compound  symmetry  case  functional  remark  result  measured
Y3Ru2Au  P4/mmm, no. 123  -  DFT (PBEsol)  -  ρ(300 K) 11 uOhm cm  -
Cd5SeTe4  R3m  -2% biaxial strain in the (0001) plane  PET-OMat-S (machine-learned potential)  -  energy relative to the unstrained structure 5.888 meV atom⁻¹; average in-plane normal stress (+ tensile, − compressive) -1.380 GPa  -
Mg3Zn3S5Se  P3m1, no. 156  -  DFT (PBEsol)  -  K_0 64 GPa  -
Al3PAs2  I-4m2  +1.6% biaxial strain in the (110) plane, other dimensions held  PET-OMat-S+D3(BJ) (machine-learned potential)  without LO-TO splitting  highest phonon wavenumber at q = 0 (without LO–TO splitting) 420 cm-1  -
MgIr2Sn2  P-3m1, no. 164  -  r²SCAN+rVV10  -  DOS near E_F (about ±0.2 eV) 0.376 states/eV per atom  -
HfRu3B  Pm-3m  -  MACE-MPA-0 (machine-learned potential)  -  Hill shear modulus 136.4 GPa; E_VRH 344.2 GPa; elastic modulus C11 446.5 GPa; elastic modulus C12 138.4 GPa; elastic modulus C44 125.7 GPa; isotropic Poisson ratio (VRH) 0.262  -
MgYAu2Hg2  P-3m1, no. 164  -  hybrid DFT (HSE06)  -  cell volume per atom 21 A^3/atom  -
Ga3AlN2As2  Fmm2  -  DFT (LDA)  -  cell volume per atom 16 A^3/atom  -
silver aluminum sulfide  R-3m, no. 166  +2% biaxial strain parallel to (0001), zero out-of-plane strain  rev-vdW-DF2  -  energy relative to the unstrained structure 6.607 meV atom⁻¹; average in-plane normal stress (+ tensile, − compressive) 2.694 GPa  -
MnCdSe2  R-3m, no. 166  -  optPBE-vdW  -  magnetic moment 0.7 Bohr magnetons per atom  -
Sn2HfSiO8  Cmm2, no. 35  -  PET-OMAD-S (machine-learned potential)  -  cell volume per atom 11 A^3/atom  -
tantalum monohydride  Cccm, no. 66  -  DFT (r2SCAN)  -  lattice constant a 3.500 Å; b 4.789 Å; c 4.865 Å; density 14.82 g/cc; average nearest-neighbor distance ⟨d_NN⟩ 1.918 Å  TaH (phase not stated): density 15.1 g/cm³ (298 K)
LaY2LuO6  P3m1, no. 156  ε_biax = -1% in the (0001) plane  DFT (r2SCAN)  -  cell volume per atom 14 A^3/atom  -
Fr2NbSeCl5  I4mm, no. 107  uniaxially strained by +3% along [001]  PET-MAD-S 1.6 (machine-learned potential)  -  cell volume per atom 32 A^3/atom  -
AgLaCuGa2  I-4m2, no. 119  -  MACE-MPA-0 (machine-learned potential)  -  softest optical mode frequency at q = 0 (negative if unstable) 45.36 cm-1  -
InGaAlN3  Cm, no. 8  -  vdW-DF-cx  -  electron effective mass m* 0.16 m_e  -